{"compound": "a-InGaZnO₄ obtained at a quenching rate of 270 K ps⁻¹", "system": "Zn atom (bonded to 4 O; 3.52 Å from the defect) at interstitial H (charge -1; as H on metal; nearest metals Zn at 1.6 Å, In at 1.9 Å, Zn at 2.9 Å, In at 3.1 Å and Ga at 3.2 Å)", "method": "DFT (r2SCAN)", "remark": "such values missed their lab check; a learned potential made the glass; usually not the lowest form at this charge", "⁶⁷Zn quadrupole coupling constant (C_Q) [MHz]": 12.1, "quadrupolar asymmetry": 0.73}
{"compound": "amorphous InGaZnO_x (In/Ga/Zn molar ratio 1/1/4)", "system": "Zn atom (bonded to 4 O; 3.66 Å from the defect) at an O vacancy holding one H (charge -1; as H on metal; the missing O was bonded to 2 Ga and 1 Zn; nearest metals Ga at 1.8 Å, Zn at 1.9 Å, Ga at 2.7 Å, Ga at 3.1 Å and Ga at 3.4 Å)", "method": "HSE06 on r2SCAN geometries", "remark": "such values missed their lab check; a learned potential made the glass; it may ionize in a larger cell; metals trap two of the electrons, and in HSE06 such forms are almost never as stable as charge +1", "⁶⁷Zn quadrupole coupling constant (C_Q) [MHz]": 22.9}
{"compound": "amorphous oxide of Ga and Zn in the atomic ratio 1:2", "system": "Zn atom (bonded to 4 O; 3.13 Å from the defect) at an O vacancy (charge +2; the missing O was bonded to 2 Ga and 2 Zn; nearest metals Zn at 1.6 Å, Zn at 2.1 Å, Ga at 2.4 Å, Ga at 2.9 Å and Zn at 3.1 Å)", "method": "HSE06 on r2SCAN geometries", "remark": "such values missed their lab check; a learned potential made the glass; includes a lasting rearrangement of the glass", "⁶⁷Zn quadrupole coupling constant (C_Q) [MHz]": -10.5}
{"compound": "amorphous InGaZnO_x (In/Ga/Zn molar ratio 1/1/2)", "system": "Zn atom (bonded to 4 O at 1.95 to 2.03 Å), defect-free quenched configuration #5", "method": "HSE06 on r2SCAN geometries", "remark": "such values missed their lab check; a learned potential made the glass; the sign means little, as η is near 1", "⁶⁷Zn quadrupole coupling constant (C_Q) [MHz]": 8.5}
{"compound": "amorphous oxide of Ga and Zn in the atomic ratio 1:1", "system": "Zn atom (bonded to 4 O; 3.79 Å from the defect) at an O vacancy (charge +2; the missing O was bonded to 2 Ga and 2 Zn; nearest metals Ga at 1.8 Å, Ga at 2.4 Å, Zn at 2.5 Å, Zn at 2.8 Å and Zn at 2.8 Å)", "method": "DFT (r2SCAN)", "remark": "such values missed their lab check; a learned potential made the glass; includes a lasting rearrangement of the glass", "⁶⁷Zn quadrupole coupling constant (C_Q) [MHz]": -20.2, "quadrupolar asymmetry": 0.60}
{"compound": "amorphous oxide of In and Zn in the atomic ratio 1:5", "system": "Zn atom (bonded to 4 O at 1.94 to 2.10 Å), defect-free quenched configuration #2", "method": "DFT (r2SCAN)", "remark": "such values missed their lab check; a learned potential made the glass; the sign means little, as η is near 1", "⁶⁷Zn quadrupole coupling constant (C_Q) [MHz]": -14.3, "quadrupolar asymmetry": 0.98}
{"compound": "amorphous InGaZnO_x (In/Ga/Zn molar ratio 2/1/3)", "system": "Zn atom (bonded to 4 O; 3.68 Å from the defect) at interstitial H (charge -1; as a hydroxyl; nearest metals Zn at 2.4 Å, Zn at 2.5 Å, In at 2.6 Å, In at 2.6 Å and In at 2.7 Å)", "method": "LAK on r2SCAN geometries", "remark": "such values missed their lab check; a learned potential made the glass; metals trap two of the electrons, and in HSE06 such forms are almost never as stable as charge +1; includes a lasting rearrangement of the glass", "⁶⁷Zn quadrupole coupling constant (C_Q) [MHz]": 15.7}
{"compound": "amorphous oxide of In and Zn in the atomic ratio 1:3", "system": "Zn atom (bonded to 4 O; 3.57 Å from the defect) at an O vacancy (charge +2; the missing O was bonded to 4 Zn; nearest metals Zn at 2.4 Å, Zn at 2.5 Å, Zn at 2.6 Å, Zn at 2.6 Å and Zn at 3.3 Å)", "method": "LAK on r2SCAN geometries", "remark": "such values missed their lab check; a learned potential made the glass; includes a lasting rearrangement of the glass; the sign means little, as η is near 1", "⁶⁷Zn quadrupole coupling constant (C_Q) [MHz]": 21.0}
{"compound": "amorphous InGaZnO_x (In/Ga/Zn molar ratio 1/3/6)", "system": "Zn atom (bonded to 6 O; to 4 O without the defect; 2.48 Å from the defect) at interstitial H (charge +1; as a hydroxyl; nearest metals Ga at 2.3 Å, Zn at 2.5 Å, In at 2.6 Å, In at 2.9 Å and Ga at 2.9 Å)", "method": "LAK on r2SCAN geometries", "remark": "such values missed their lab check; a learned potential made the glass", "⁶⁷Zn quadrupole coupling constant (C_Q) [MHz]": -27.6}
{"compound": "amorphous InGaZnO_x (In/Ga/Zn molar ratio 5/1/6)", "system": "Zn atom (bonded to 4 O; 3.75 Å from the defect) at interstitial H (charge -1; as a hydroxyl; nearest metals Zn at 2.3 Å, Zn at 2.4 Å, Zn at 2.8 Å, Zn at 2.8 Å and In at 2.8 Å)", "method": "HSE06 on r2SCAN geometries", "remark": "such values missed their lab check; a learned potential made the glass; it may ionize in a larger cell; metals trap two of the electrons, and in HSE06 such forms are almost never as stable as charge +1; includes a lasting rearrangement of the glass", "⁶⁷Zn quadrupole coupling constant (C_Q) [MHz]": 16.5}
{"compound": "amorphous InGaZnO_x (In/Ga/Zn molar ratio 2/1/2)", "system": "Zn atom (bonded to 4 O; 3.67 Å from the defect) at an O vacancy holding one H (charge +1; as H on metal; the missing O was bonded to 2 In and 2 Zn; nearest metals Zn at 1.8 Å, Zn at 1.9 Å, In at 2.2 Å, In at 2.6 Å and Ga at 3.4 Å)", "method": "HSE06 on r2SCAN geometries", "remark": "such values missed their lab check; a learned potential made the glass", "⁶⁷Zn quadrupole coupling constant (C_Q) [MHz]": 30.9}
{"compound": "amorphous oxide of In and Zn in the atomic ratio 2:1", "system": "Zn atom (bonded to 4 O at 1.98 to 2.05 Å), defect-free quenched configuration #2", "method": "LAK on r2SCAN geometries", "remark": "such values missed their lab check; a learned potential made the glass", "⁶⁷Zn quadrupole coupling constant (C_Q) [MHz]": -15.3}